DFT results

## bond-breaking step RhCl2* → RhCl* + Cl* on phosphorus-precovered rhodium (211), 3.7 P nm⁻², supercell area of 1.07 nm²
rev-vdW-DF2 results
remark: this method missed its lab check on clean surfaces' barriers
activation barrier from the adsorbed reactant: 0.05 eV
reverse activation barrier from the separately adsorbed products: 0.48 eV
energy of the transition state less that on the clean surface, both relative to the gas: 0.63 eV